First-principles data

According to PBE+D3(BJ), a two-dimensional structure of PtS₂ (P-3m1) (1 ML) has an E_vac − E_VBM of 6.37 eV.